Calculations on GaSeBr (space group No. 62) with HSE06+D3 yield a net magnetization of 0.00 μ_B/atom. With r2SCAN, we obtain for MgLi2H4 (space group No. 227) a net magnetization of 0.00 μ_B/atom. Calculations on ThB6 (space group Pm-3m) with r2SCAN yield a net magnetization of 0.00 μ_B/atom. Calculations on NaB5C (space group No. 62) with r2SCAN+rVV10 yield a net magnetization of 0.00 μ_B/atom. With r2SCAN, we obtain for RuTh2N3 (space group No. 71) a net magnetization of 0.00 μ_B/atom. With r2SCAN, we obtain for Pb(OH)Cl (lead hydroxychloride) (space group No. 186) a net magnetization of 0.00 μ_B/atom. Calculations on SrIr2Ge (space group R-3m) with r2SCAN yield a net magnetization of 0.00 μ_B/atom. Calculations on LaMg3Zn2 (space group P6/mmm) with PBEsol yield a net magnetization of 0.00 μ_B/atom. Calculations on TlCdF3 (space group Pm-3m) with r2SCAN yield a net magnetization of 0.00 μ_B/atom. Calculations on ZnPdBa2 (space group No. 38) with PBE yield a net magnetization of 0.00 μ_B/atom. Calculations on Zn2Ba (space group No. 74) with r2SCAN yield a net magnetization of 0.00 μ_B/atom. Calculations on NiAs-type titanium monosulfide with r2SCAN yield a net magnetization of 0.00 μ_B/atom. With r2SCAN, we obtain for GaZn2Nb (space group No. 123) a net magnetization of 0.00 μ_B/atom. With HSE06, we obtain for Pb2RaF6 (space group No. 71) a net magnetization of 0.00 μ_B/atom. With r2SCAN, we obtain for Ag7RbS4 (space group No. 85) a net magnetization of 0.00 μ_B/atom. Calculations on Hg2BiPbF7 (space group No. 1) with HSE06 yield a net magnetization of 0.00 μ_B/atom.